Calculated properties

Formula	Space group	Case	experiment	Theory	Result
La5Sb3	P63/mcm	on the lattice of La5Pb3	-	PET-MAD-S 1.6 (machine-learned potential)	lowest Γ-point phonon frequency excluding acoustic modes (imaginary reported as negative) 45.73 cm-1
cubic ordered PbHf0.5Zr0.5O3	Fm-3m	-	-	PBE	electron effective mass m* 0.28 m_0
monoclinic ordered CdS0.5Se0.25Te0.25	Cm	biaxial ε∥ = -2%, (001) plane	-	PBEsol	hole conductivity effective mass (directional harmonic mean) 0.193 m_0; elastic strain energy 4.959 meV per atom; direction-averaged in-plane stress σip (positive for tension) -1.375 GPa
wurtzite aluminium nitride	P6_3mc	-	band gap = 6.23 eV (wurtzite, direct)	LDA	theoretical band gap Eg 4.18 eV